DFT (r2SCAN) predicts that the (001) surface plane of tetragonal YNbO4 (8.2 Å film) has an ionization energy of 7.56 eV.

DFT-PBEsol gives Cd substituting for Gd (site 2 of 2) in Gd2O3 [Ia-3] (1 in 16) a substitution energy of 7.67 eV.

DFT-PBEsol gives RhIr8 [I4/mmm, No. 139] a density of 21.60 g/cm³, a mean distance to the nearest neighbour of 2.699 Å, a lattice constant a of 8.119 Å, a lattice constant c of 3.827 Å and a mean distance from Ir to its 12 nearest neighbours of 2.706 Å.

hybrid DFT (HSE06) predicts that Ba2CaUO6 [P21/c] has a shortest distance between two atoms of 2.067 Å.